DFT results

We ran PBEsol on r2SCAN geometries on Pt on Pd's site in amorphous Pd80Si20 (mean over sites) (remark: not checked against measurements; a learned potential made the glass) and found that its E$_{sub}$ (vs. bulk Pt and bulk Pd) is 0.06 eV.

When Pd in place of one Co atom 3.8 Å below the Si-terminated CoSi2(111) surface is calculated with RPBE on rescaled rev-vdW-DF2 geometries (remark: the same calculation in rev-vdW-DF2 missed its lab check on pure metals; the thin clean slab is slightly more stable with its upper planes slid), the formation energy of substitutional Pd on the Co site, referenced to solid Pd and ferromagnetic solid Co is 0.63 eV.

We ran PBEsol on r2SCAN geometries on phosphorus in place of an molybdenum atom in amorphous MoN (mean over sites) (remark: not checked against measurements; a learned potential made the glass) and found that its E$_{sub}$ (vs. bulk P and bulk Mo) is 1.51 eV.

When Ir substituting for one Rh atom at a depth of 1.8 Å in Rh(100) is calculated with rev-vdW-DF2 (remark: this method missed its lab check on pure metals), the Ir_Rh defect formation energy with chemical potentials from solid Ir and solid Rh is -0.10 eV and the seg. energy (ref. like site at depth 3.7 Å, negative favors this site) is -0.03 eV.

When S_Ti in C49-TiSi$_{2}$(021) (Si termination, site depth 4.5 Å) (axes a < c < b, S relaxes off the site) is calculated with r2SCAN+rVV10 on rescaled rev-vdW-DF2 geometries (remark: the same calculation in rev-vdW-DF2 missed its lab check on pure metals; the real surface would probably be partly covered by its own adatoms; metastable, as a structure with a displaced host atom lies lower), the ΔE for host + H$_{2}$S(g) → host with S replacing one Ti + H$_{2}$(g) + Ti(s) is 4.21 eV.

When Sc in place of one Co atom 4.1 Å below the Al/Co-terminated CoAl(110) surface is calculated with BEEF-vdW on rescaled rev-vdW-DF2 geometries (remark: the same calculation in rev-vdW-DF2 missed its lab check on pure metals), the formation energy of substitutional Sc on the Co site, referenced to solid Sc and ferromagnetic solid Co is 2.10 eV.

When Mo in place of one Al atom in the top plane of the Al-terminated NiAl(100) surface is calculated with BEEF-vdW on rescaled rev-vdW-DF2 geometries (remark: the same calculation in rev-vdW-DF2 missed its lab check on pure metals; the clean slab may be magnetic), the Mo_Al defect formation energy with chemical potentials from solid Mo and solid Al is 1.93 eV.

We ran BEEF-vdW on rescaled rev-vdW-DF2 geometries on the As_Ti defect 0.8 Å beneath the Si/Ti-terminated (210) surface of TiSi (axes b < c < a, As relaxes off the site) (remark: the same calculation in rev-vdW-DF2 missed its lab check on pure metals) and found that its formation energy of substitutional As at the Ti site relative to AsH$_{3}$(g) − 3/2 H$_{2}$(g) and Ti(s) is 1.64 eV and its seg. energy (ref. like site at depth 5.1 Å, negative favors this site) is -1.62 eV.

When potassium in place of an tantalum atom in amorphous Ta$_{50}$N$_{32}$O$_{18}$ (mean over sites) is calculated with PBEsol on r2SCAN geometries (remark: not checked against measurements; a learned potential made the glass), the E$_{sub}$ (vs. bulk K and bulk Ta) is 3.29 eV.

We ran rev-vdW-DF2 on Ni/Si-terminated NiSi(010) with one Ni atom 5.0 Å below the surface replaced by S (axes b < a < c) (remark: this method missed its lab check on pure metals) and found that its S-for-Ni replacement energy (reservoirs: gaseous H$_{2}$S minus H$_{2}$, ferromagnetic bulk Ni) is 3.08 eV.

When Sc-substituted IrAl(110) (one Al replaced in the terminating Al/Ir plane) is calculated with rev-vdW-DF2 (remark: this method missed its lab check on pure metals), the Sc_Al defect formation energy with chemical potentials from solid Sc and solid Al is -0.56 eV and the seg. energy (ref. like site at depth 4.4 Å, negative favors this site) is -0.44 eV.

We ran RPBE on rescaled rev-vdW-DF2 geometries on substitutional In at the Mo site 4.6 Å below the Mo/Si-terminated (110) surface of tetragonal MoSi$_{2}$ (remark: the same calculation in rev-vdW-DF2 missed its lab check on pure metals) and found that its formation energy of substitutional In at the Mo site relative to InH$_{3}$(g) − 3/2 H$_{2}$(g) and Mo(s) is 3.41 eV.

When substitutional H at the Ir site 0.8 Å below the Si-terminated IrSi(011) surface (axes b < a < c, H sits at the side of the vacancy, whose formation is included) is calculated with BEEF-vdW on rescaled rev-vdW-DF2 geometries (remark: the same calculation in rev-vdW-DF2 missed its lab check on pure metals; metastable, as the impurity lies lower away from the site), the substitution energy of H for Ir, H from gaseous ½ H$_{2}$, Ir returned to solid Ir is 1.46 eV and the seg. energy (ref. like site at depth 3.5 Å, negative favors this site) is -0.43 eV.

We ran BEEF-vdW on rescaled rev-vdW-DF2 geometries on N-terminated ε-TaN(10$\bar{1}$1) with one Ta atom 0.6 Å below the surface replaced by As (As relaxes off the site) (remark: the same calculation in rev-vdW-DF2 missed its lab check on pure metals; metastable, as the impurity lies lower away from the site) and found that its formation energy of substitutional As at the Ta site relative to AsH$_{3}$(g) − 3/2 H$_{2}$(g) and Ta(s) is 0.62 eV.

When TiN(100) with Zn in place of one N atom 4.3 Å below the surface is calculated with RPBE on rescaled rev-vdW-DF2 geometries (remark: the same calculation in rev-vdW-DF2 missed its lab check on pure metals), the substitutional energy of Zn in place of N (Zn from bulk Zn, N to NH$_{3}$ gas − 3/2 H$_{2}$) is 5.78 eV.

When Hf on Nb's site in amorphous Ni60Nb40 (mean over sites) is calculated with PBEsol on r2SCAN geometries (remark: not checked against measurements; a learned potential made the glass; only 2 sites gave a value), the E$_{sub}$ (vs. bulk Hf and bulk Nb) is -0.53 eV.